| Formula | System | Method | Remark | Initial-state chemical shift of the O 1s binding energy from its mean in the defect-free film [eV] | O 1s BE shift (initial state only, same atom, defective minus pristine) [eV] |
|---|---|---|---|---|---|
| InGaZnO4 in a low-density amorphous state at 5.53 g/cm³ | O atom (neighbours Ga at 1.82 Å (which has 4 O), In at 2.13 Å (3 O), In at 2.20 Å (6 O); 2.95 Å from the defect) at an O vacancy holding one H (charge -1; as H on metal; the missing O was bonded to 2 In and 1 Zn; nearest metals Zn at 1.7 Å, In at 1.7 Å, In at 2.3 Å, Zn at 3.2 Å and In at 3.3 Å) | r2SCAN meta-GGA | not checked against measurements; a learned potential made the glass; metals trap two of the electrons, and in HSE06 such forms are almost never as stable as charge +1; without the cell's charged background, about 0.2 eV higher per unit of positive charge; with the core hole its sign may differ | -0.26 | -0.68 |